Simulation summary

At the r2SCAN level, C1 Mo2 Si2 Y1 (P4/mmm, tetragonal) shows a density of states within about 0.4 eV of the Fermi energy of 0.494 states/eV per atom.
According to HSE06, Ba3 Cu2 O14 Si4 Sr1 (Cm, monoclinic) has a transverse elastic wave velocity in the polycrystal of 3.148 km s⁻¹ and a ΘD (elastic) of 424.7 K.
According to PET-OMat-S (machine-learned potential), Fe4CoIr7 (Cmmm) (remark: not the ground state) has a formation energy of -0.02 eV/atom.
At the r2SCAN level, Sc on the Fe site in L12 FePt₃ (site fraction 1/8) (remark: not the ground state) shows a substitutional energy of -3.28 eV.
According to r2SCAN, Cd1 Sn5 Te6 (C2/m, monoclinic) has a crystallographic density Dx of 6.446 g cm⁻³, an average nearest-neighbor distance ⟨dNN⟩ of 3.124 angstrom, an a-axis lattice constant of 7.735 angstrom, a lattice parameter b of 13.41 angstrom, a unit cell dimension c of 7.749 angstrom and a β angle of the conventional unit cell of 109.5 °.
According to PBEsol, Ga on the B site in B6 Ta1 Ti2 (P6/mmm, hexagonal) (site fraction 1/18) has a substitutional energy of 3.85 eV.
At the r2SCAN+SOC level, Ge1 La2 Pt4 Si3 (P4̄m2, tetragonal) shows a density of states within about 0.4 eV of the Fermi energy of 0.470 states/eV per atom.
According to SG4, Cu11 La1 Ni1 (P1̄, triclinic) has a density of states within about 0.4 eV of the Fermi energy of 0.381 states/eV per atom.